Simulation summary

compound, space group, case, method, remark, result, experimental value
PbFI, -, "2D form, uniaxial ΔL/L0 = +1% along the in-plane direction orthogonal to a shortest lattice vector", DFT-PBEsol, -, ionization potential 6.52 eV, -
B13P2, "R-3m, no. 166", -, DFT-r2SCAN, -, energy of formation 0.07 eV per atom, formation enthalpy = -167 kJ/mol (298 K)
Zr2PdNi3Al2, "P3m1, no. 156", -, DFT-PBEsol, -, energy of formation -0.68 eV per atom, -
Ta3SiC, "Cmcm, no. 63", -, MACE-MPA-0 (machine-learned potential), -, shear modulus (Hill average) 112.2 GPa; Young's modulus (Hill average) 296.6 GPa; Poisson's ratio (Hill average) 0.322; longitudinal speed of sound in a polycrystal 5.601 km/s; transverse speed of sound in a polycrystal 2.871 km/s; elastic Debye temperature 395.1 K, -
Sn3VS2Se6, P3m1, -, PET-OMat-S (machine-learned potential), doubtful: it includes the strain energy of another functional's geometry, energy of formation -0.38 eV per atom, -
NaAu3TiTe4, "P-43m, no. 215", -, DD-PBE0, -, computed band gap 1.15 eV, -
MnFe3PtCo, "Pmm2, no. 25", at the lattice parameters of MnFe3PtPd, TM, -, net moment 2.25 μB per atom, -
Co3AgCu2, "P3m1, no. 156", -, EAM (force field), -, volume 12.6 Å³ per atom, -
MoTlF6, R-3, -, PBEsol+SOC, -, "largest spin moment on one atom 0.813 μB; largest orbital moment on one atom, in size 0.301 μB", -
ZnMg2S2Se, "C2, no. 5", -, PET-OMAD-S (machine-learned potential), -, bulk modulus 69 GPa, -
RhAgIr6, "P4/mmm, no. 123", -, HSE12s, -, lowest optical phonon at the zone centre (negative if imaginary) 99.60 cm⁻¹, -
Ti8C2N3, "C2/m, no. 12", -, DFT-r2SCAN, -, shortest distance from C to its first shell of neighbours 2.097 Å; longest distance from C to its first shell of neighbours 2.133 Å, -
Zr3O, "P-31c, no. 163", -, MS-B86bl, -, density of states within about 0.4 eV of the Fermi level 0.527 states/eV per atom, -
Ta3MoN2, "P3m1, no. 156", -, DFT-r2SCAN, -, density of states within about 0.4 eV of the Fermi level 0.505 states/eV per atom, -
Mg2Pt5P2, "P4/mmm, no. 123", -, MS-B86bl, -, energy of formation -0.70 eV per atom, -
FePt3Ni4, "Immm, no. 71", -, DFT-r2SCAN, -, net moment 0.95 μB per atom, -